monoclinic HfO2 [P21/c], La on Hf's site next to S on O's site, charge 0, spin 1/2, on the O site with 3 Hf at a mean 2.08 Å, about C1 symmetry, nucleus: Hf with 7 O at 2.05 to 2.26 Å and 1 S at 2.74 Å, 2.74 Å from the atom with the most spin by DD-PBE0 on HSE06 geometries (remark: this charge is never the stable one) → local spin population from Voronoi analysis -0.006 electrons